Simulation summary

[DFT-r2SCAN] 4H-silicon carbide, F–Ti complex (F_i–Ti_Si), 4H polytype, charge -1, on the Si site with 4 C at 1.89 to 1.90 Å: ⟨q_Bader⟩ over 2 Si atoms at 3.9 Å from the defect centre = 2.74 e, ⟨q_Bader⟩ over 2 Si atoms at 4.7 Å from the defect centre = 2.75 e